Calculated properties

Q: What does transition-state theory on optB88-vdW//r2SCAN+rVV10 (no better than guessing on published processes) give for the initial uptake of hydridodimethylaluminium with no inhibitor on clean (111) surface of copper in comparison with amorphous SiO₂ bearing 4.1 OH per square nanometer (precursor at 10 Pa) (remark: r2SCAN+rVV10 missed its lab check on sticking probabilities; first steps on ideal surfaces, not a film's selectivity; one patch of a glass that a learned potential made; the slab has a lower form; this approach missed its lab check on selectivity; uptake on Cu(111) may be too high)?
A: The log10 of the uptake rate on Cu(111) over that on SiO2 (150 °C) is 0.0, the log10 of the uptake rate on Cu(111) over that on SiO2 (250 °C) is 0.0 and the log10 of the uptake rate on Cu(111) over that on SiO2 (350 °C) is 0.0.